Calculated properties

We ran SCAN on Al<sub>2</sub>AsSb in R3m, rhombohedral and found that its computed band gap E<sub>g</sub> is 0.79 eV.

We ran DFT (LDA) on the (110) surface of CuPt in P4/mmm (3.9 Å film) and found that its DOS within ~0.2 eV of E<sub>F</sub> is 1.142 states/eV per atom.

When a sheet of tungsten(VI) dioxydibromide in Pmma, orthorhombic (1-layer slab) is calculated with rev-vdW-DF2, the computed band gap E<sub>g</sub> is 0.66 eV.

When the (0001) indium metal surface in P6<sub>3</sub>/mmc, hexagonal (19.4 Å thick film) is calculated with DFT-PBE, the surface formation energy is 0.32 J/m2. Experimentally, In (I4/mmm) has a mean surface energy of 0.6 J/m².

We ran DFT-r2SCAN on Li<sub>2</sub>SeS in P6<sub>3</sub>mc, hexagonal and found that its volume is 17.8 Å³/atom.

When the (11-20) CuPt-ordered InGaAs<sub>2</sub> surface (4.2 Å thick film) is calculated with PBEsol+D3, the IP is 5.26 eV.

We ran DFT-PBE on the (11-20) WC-type niobium(III) nitride surface in P-6m2, hexagonal (4.4 Å thick film) and found that its DOS within ~0.2 eV of E<sub>F</sub> is 0.883 states/eV per atom.

We ran DFT-PBEsol on the point defect Co<sub>Al</sub><sup>0</sup> in cobalt monoaluminide in C2/m, monoclinic (36-atom simulation cell) and found that its DOS within ~0.4 eV of E<sub>F</sub> is 0.830 states/eV per atom, its near-E<sub>F</sub> spin polarization is -25.29 %, its net spin magnetic moment per cell is 10.36 μB and its maximum site-projected spin moment is 1.421 μB.

When the point defect Cd<sub>i</sub><sup>0</sup> in CdSn<sub>2</sub>Te<sub>3</sub> in P-3m1, trigonal (pure-element reservoirs, 24-atom supercell) is calculated with SCAN (remark: doubtful: it includes the strain energy of another functional's geometry), the defect formation energy is 1.03 eV.

When the (010) surface of SrZrGaSb in Amm2 (6.3 Å film) is calculated with DFT-PBE, the computed band gap E<sub>g</sub> is 0.00 eV.

When Na<sub>2</sub>TaNbO<sub>6</sub> in R3, rhombohedral is calculated with DFT-PBE, the electron effective mass is 0.71 mₑ.

We ran r2SCAN+rVV10 on the point defect Cl<sub>Se</sub> (site 3 of 3) in HfTiSSe<sub>3</sub> in P3m1, trigonal (sublattice concentration 1/12) and found that its DOS within ~0.4 eV of E<sub>F</sub> is 0.220 states/eV per atom.